Formula & Space group & experiment & Method & Remark & E_form [eV/atom] \\
\hline
orthorhombic BaLaGe2 & No. 63 & - & PBEsol+D3(BJ) & doubtful: it includes the strain energy of another functional's geometry & -0.78 \\
tetragonal SrH4N2 & No. 141 & formation enthalpy = -83.2 kcal/mol (298 K) & PET-MAD-S 1.6 (machine-learned potential) & - & -0.63 \\
TaNbNi2 & Imma & - & PBEsol & - & -0.21 \\
monoclinic MoWS3 & No. 6 & - & LAK & doubtful: it includes the strain energy of another functional's geometry & -0.69 \\